Simulation summary

formula  system  method  result
[VCl2(H2O)4]+ in water  octahedral, S = 1  B3LYP-D4/C-PCM with 12 explicit outer waters  mean distance from vanadium to the coordinated chlorine atoms 2.431 angstrom; average vanadium–water bond length 2.011 angstrom; no. of H-bonds donated to outer H₂O 8; number of hydrogen bonds accepted from outer-sphere water molecules 5
uncharged aqueous species [VCl2(OH)(H2O)3]  octahedral, S = 1  B3LYP-D4/C-PCM with 12 explicit outer waters  mean distance from vanadium to the coordinated chlorine atoms 2.464 angstrom; mean vanadium–oxygen distance for coordinated OH⁻ 1.852 angstrom; average vanadium–water bond length 2.084 angstrom; no. of H-bonds donated to outer H₂O 6; number of hydrogen bonds accepted from outer-sphere water molecules 5
aqueous [VO2Cl2(OH)]²⁻  trigonal bipyramidal, singlet  B3LYP-D4/C-PCM with 12 explicit outer waters  mean distance from vanadium to the coordinated chlorine atoms 2.514 angstrom; average vanadium–oxo bond length 1.633 angstrom; mean vanadium–oxygen distance for coordinated OH⁻ 1.833 angstrom; no. of H-bonds donated to outer H₂O 1; number of hydrogen bonds accepted from outer-sphere water molecules 9
aqueous [VCl(OH)(H2O)4]⁺  octahedral, triplet  B3LYP-D4/C-PCM with 12 explicit outer waters  mean distance from vanadium to the coordinated chlorine atoms 2.466 angstrom; mean vanadium–oxygen distance for coordinated OH⁻ 1.899 angstrom; average vanadium–water bond length 2.048 angstrom; no. of H-bonds donated to outer H₂O 8; number of hydrogen bonds accepted from outer-sphere water molecules 4